{"compound": "CoFe", "space_group": "Cmmm", "system": "(100) surface, 8.3 Å film", "method": "r2SCAN meta-GGA", "remark": "doubtful: it includes the strain energy of another functional's geometry", "surface energy σ [J/m^2]": 2.72}